First-principles data

orthorhombic GeS2 (space group Fdd2) by r²SCAN+rVV10 -> shear modulus μ 15 GPa, E 36 GPa; vs measured: GeS2 (amorphous): shear modulus 8.9 GPa, Young's modulus 20 GPa
MgMoNa2O4 (space group #31) by r2SCAN meta-GGA -> shear modulus μ 39 GPa, E 102 GPa
Fe3GaO6 (space group #8) by r²SCAN+U -> shear modulus μ 66 GPa, E 176 GPa
CuLa2NiO5 (space group #15) by r²SCAN+U -> shear modulus μ 41 GPa, E 110 GPa
Co2MoSi2Ti (space group #122) by r²SCAN+rVV10 -> shear modulus μ 119 GPa, E 300 GPa
CaCeFO5Pa (space group #8) by r2SCAN meta-GGA -> shear modulus μ 68 GPa, E 179 GPa
FeIr3 (space group #221) by r2SCAN meta-GGA -> shear modulus μ 162 GPa, E 414 GPa
CoCuO2 (space group #166) by r²SCAN+U -> shear modulus μ 74 GPa, E 198 GPa
AsGa2Ni3 (space group #62) by r2SCAN meta-GGA -> shear modulus μ 56.2 GPa, E 149 GPa
MgMnSn (space group F-43m) by r2SCAN meta-GGA -> shear modulus μ 32 GPa, E 79 GPa
FeMnO3 (space group #12) by r²SCAN+U -> shear modulus μ 53 GPa, E 139 GPa
COSeTh2 (space group #156) by r2SCAN meta-GGA -> shear modulus μ 58 GPa, E 148 GPa
MgBe8C3N2 (space group P-3m1) by r2SCAN meta-GGA -> shear modulus μ 210 GPa, E 467 GPa
O4OsSc (space group #18) by r2SCAN meta-GGA -> shear modulus μ 86 GPa, E 226 GPa
titanium dioxide-OI by r2SCAN meta-GGA -> shear modulus μ 111 GPa, E 287 GPa; vs measured: TiO2 (phase not stated): Young's modulus 290 GPa (ceramic); TiO2 (rutile, P42/mnm): shear modulus 112.4 GPa (298 K, isotropic average)
CInLu3 (space group #194) by r2SCAN meta-GGA -> shear modulus μ 38.3 GPa, E 96 GPa
Co2O8Zn5 (space group #8) by r²SCAN+U -> shear modulus μ 43 GPa, E 117 GPa
copper metasilicate (CuSiO3) (space group #2) by r²SCAN+U -> shear modulus μ 47 GPa, E 122 GPa
F5FeMn (space group #15) by r²SCAN+U -> shear modulus μ 32 GPa, E 79 GPa
NaPbPd2 (space group #225) by r²SCAN+rVV10 -> shear modulus μ 20 GPa, E 57 GPa
BiRhV (space group #216) by r²SCAN+rVV10 -> shear modulus μ 33 GPa, E 92 GPa
AgBi9Li26 (space group #193) by r²SCAN+rVV10 -> shear modulus μ 22.8 GPa, E 54 GPa
ISV (space group #12) by r²SCAN+rVV10 -> shear modulus μ 19 GPa, E 47 GPa
AlC2Pa2 (space group #129) by r2SCAN meta-GGA -> shear modulus μ 73 GPa, E 191 GPa
N6Zr5 (space group #63) by r2SCAN meta-GGA -> shear modulus μ 111.7 GPa, E 289 GPa
Br3HMn4Te2 (space group #4) by r²SCAN+rVV10 -> shear modulus μ 11 GPa, E 27 GPa
Br2SSr2 (space group #166) by r²SCAN+rVV10 -> shear modulus μ 12 GPa, E 30 GPa
Al5Co5Rh6 (space group #51) by DFT (PBEsol) -> shear modulus μ 113 GPa, E 289 GPa
C6Co3ThY5 (space group #44) by r2SCAN meta-GGA -> shear modulus μ 65 GPa, E 166 GPa
Cl13PRe2 (space group #11) by r²SCAN+rVV10 -> shear modulus μ 7 GPa, E 18 GPa
MnPdPt (space group P4/mmm) by r2SCAN meta-GGA -> shear modulus μ 74 GPa, E 195 GPa
BaNi9 (space group #147) by r2SCAN meta-GGA -> shear modulus μ 23 GPa, E 61 GPa